With PBEsol ΔSCF on r²SCAN+rVV10 geometries, we obtain for a surface Hf atom (bonded to 5 O, and to S of the adsorbate; 0.8 Å below the adsorbate-free surface's top heavy atom) beside reacted EtSH (split into C2H5S (on Hf) and H (on O)) on bare monoclinic HfO2(001) (coverage 0.95 per nm²) (remark: its lab check passed, but had no case like this; the surface is metastable, as it has a lower form; its calibration, in a metal, may not carry over; other products may be lower; less sure for a transition metal in a compound) a Hf 4f7/2 binding energy (referenced to the vacuum level of the adsorbate-free surface, calibrated to one measured line) of 21.60 eV.